Calculated properties

formula & symmetry & system & method & remark & result \\
\hline
elpasolite CLYC & Fm$\bar{3}$m, No. 225 & - & WC & - & conduction-band effective mass 1.20 m₀ \\
Co$_2$Si$_2$TiV & P2$_1$/m, No. 11 & (001) biaxial strain, ε = +1% & DFT-LDA & doubtful: the average over energy may be far from the value at the Fermi level itself, and can even change the other way & electronic density of states near the Fermi level (within about 0.4 eV) 0.753 states/eV per atom \\
CNNbV & R3m, No. 160 & (0001) biaxial strain, ε = -1.6% & WC & - & electronic density of states near the Fermi level (within about 0.2 eV) 0.418 states/eV per atom; average band velocity magnitude at E$_F$ 4.736 10⁵ m/s \\
InN$_3$Sc$_2$ & P$\bar{3}$m1, No. 164 & (0001) biaxial strain, ε = +3% & r2SCAN+D3(BJ) & without LO-TO splitting & highest Γ-point phonon frequency 605 cm^-1 \\
CuO$_5$V$_2$ & Cmcm, No. 63 & - & DFT (r2SCAN) & - & largest single-site spin moment (m$_{max}$) 0.730 μ_B \\
Hf2SnO6 & P-3m1 & at 5 GPa & DFT (PBEsol) & - & harmonic average of the effective mass of holes over crystal directions 0.972 m₀ \\
AuIr & Pm$\bar{3}$m, No. 221 & - & DFT (PBEsol) & - & mass density 20.62 g/cc; average distance from each atom to its closest neighbor 2.730 angstrom; unit cell dimension a 3.153 angstrom; mean bond length between the Au site and its 8 nearest neighbours 2.730 angstrom \\
Bi$_5$K$_4$MnRb$_2$ & Pmmn, No. 59 & - & DFT (PBE) & - & net magnetization 0.37 μB per atom \\
ordered Ta$_{0.2}$Nb$_{0.8}$N & P$\bar{6}$m2, No. 187 & (11$\bar{2}$0) biaxial strain, ε = -1.2% & DFT (r2SCAN) & - & cell volume per atom 10.7 Å^3/atom \\
Ni2Cu5 & C2/m & -3% biaxial strain in the (001) plane & EAM (force field) & - & strain energy E$_s$ 14.57 meV atom⁻¹; mean in-plane stress (negative in compression) -6.997 GPa \\
ordered CrW$_{0.5}$Mo$_{0.5}$N$_2$ & P3m1, No. 156 & (0001) biaxial strain, ε = -1% & SevenNet-l3i5 (machine-learned potential) & - & cell volume per atom 9.2 Å^3/atom \\
lithium hexafluorotitanate & P4$_2$/mnm, No. 136 & (001) biaxial strain, ε = -4.5% & hybrid DFT (HSE06) & - & computed smallest valence-to-conduction band gap at the same k-point 6.686 eV \\